## interstitial H near the interface of pseudomorphic Si on Si0.75Ge0.25(001), 4.1 Å into the Si from interface 1, bonded to 2 Si at charge +1, bonded to 1 Si at charge -1
HSE results
remark: one site in one model; this method missed its lab check
thermodynamic charge transition level ε(+1/-1) referenced to the Si0.75Ge0.25 valence band maximum: 0.58 eV
E_C − E_t (+1/-1, Si0.75Ge0.25): 0.43 eV
Fermi energy relative to the Si VBM at which charge states +1 and -1 are equally stable: 0.75 eV
(+1/-1) charge transition level below the CBM of Si: 0.24 eV

## a regular Si-Si bond with added N near the interface of SiO2 on Si0.75Ge0.25(001) strained to Si, 1.6 Å into the Si0.75Ge0.25 from interface 1
HSE results
remark: one site in one model; the defect moves or rebonds away from this site; its rebonding leaves an atom further out short of a bond; this method missed its lab check
thermodynamic charge transition level ε(+1/-1) referenced to the Si0.75Ge0.25 valence band maximum: 0.72 eV

## near-interface germanium interstitial in HfO2/SiO2/strained Si0.75Ge0.25(001) (lattice-matched in plane to Si), 0.9 Å into the Si0.75Ge0.25 from interface 4, the lower (001) face of Si0.75Ge0.25 against SiO2, bonded to 3 O at charge +2, bonded to 2 Si at charge -1
r²SCAN results
remark: one site in one model; one charge is only metastable; the same calculation in HSE06 missed its lab check
thermodynamic charge transition level ε(+1/0) referenced to the Si0.75Ge0.25 valence band maximum: -0.78 eV
thermodynamic charge transition level ε(0/-1) referenced to the Si0.75Ge0.25 valence band maximum: 1.35 eV